Computed values

At the r²SCAN level, a neutral H interstitial in Sc5Ge3 (Fmmm) (32-atom cell, Ge-rich) shows a formation energy E_f of -1.13 eV.

According to HSE, a neutral Sc-site vacancy in cubic Mg2ScZn (F-43m, no. 216) (32-atom supercell, elemental reference states) (remark: doubtful: it includes the strain energy of another functional's geometry) has a formation energy E_f of -0.37 eV.

According to r²SCAN, a neutral S-site vacancy (next to 3 Ge) in monoclinic SnGe6S3Te4 (Cm, no. 8) (28-atom supercell, elemental reference states) (remark: doubtful: it includes the strain energy of another functional's geometry) has a formation energy E_f of 1.55 eV.

According to rMS-RPBEl, neutral antisite Te on the Hg sublattice (site 3 of 5) in monoclinic CdHg5Se2Te4 (Cm, no. 8) (36-atom supercell, elemental reference states) (remark: doubtful: it includes the strain energy of another functional's geometry) has a formation energy E_f of 1.68 eV.

According to r²SCAN, a neutral C interstitial defect in tetragonal Ba8Bi5Te (I-4, no. 82) (28-atom supercell, elemental reference states) has a formation energy E_f of 3.28 eV.

According to HSE, neutral antisite Ge on the Li sublattice (site 2 of 2) in rhombohedral Li2PbGeCl6 (R3, no. 146) (40-atom supercell, elemental reference states) has a formation energy E_f of 5.16 eV.

At the HSE level, a neutral Cu-site vacancy in monoclinic KH3Cu2Se2O10 (C2/m, no. 12) (36-atom supercell, elemental reference states) (remark: doubtful: it includes the strain energy of another functional's geometry) shows a formation energy E_f of 5.16 eV.

According to r²SCAN, neutral antisite Nb on the vanadium sublattice in tetragonal Ta4Nb3V (P4/mmm, no. 123) (32-atom supercell, elemental reference states) has a formation energy E_f of 0.01 eV.

At the r²SCAN level, neutral antisite Te on the Pb sublattice (site 7 of 7) in monoclinic Pb7Se3Te4 (Cm, no. 8) (42-atom supercell, elemental reference states) shows a formation energy E_f of 2.26 eV.

At the r²SCAN level, neutral antisite Au on the Sc sublattice in rhombohedral Sc2AuAl3 (R-3m, no. 166) (24-atom supercell, elemental reference states) shows a formation energy E_f of 1.29 eV.

At the r²SCAN level, a neutral Y-site vacancy (14-fold site) in orthorhombic Y3GaN (Cmcm, no. 63) (30-atom supercell, elemental reference states) shows a formation energy E_f of 3.00 eV.

At the r²SCAN level, a neutral Sb-on-Ir antisite (4-fold site) in Sr2MgIr3Sb4 (P-4m2) (30-atom cell, from the pure elements) shows a formation energy E_f of 0.25 eV.